With HSE06 on r²SCAN geometries, we obtain for a Ga atom (bonded to 4 O; 2.55 Å from the defect) at interstitial H (charge -1; as H on metal; nearest metals Zn at 1.6 Å, In at 1.8 Å, Ga at 2.5 Å, Zn at 3.0 Å and In at 3.2 Å) in amorphous InGaZnO4 generated with a cooling rate of 270 K/ps (remark: such values missed their lab check; a learned potential made the glass; usually not the lowest form at this charge) a quadrupole coupling C_Q of ⁷¹Ga of 19.0 MHz.